DFT results

Formula  Symmetry  Theory  Remark  Relative energy E_rel (reference: P2/m structure) [meV/atom]
MnFe3  #123  LDA  doubtful: it includes the strain energy of another functional's geometry  -4.08
Ta5Sb  P-62m  AM05  doubtful: it includes the strain energy of another functional's geometry  225.9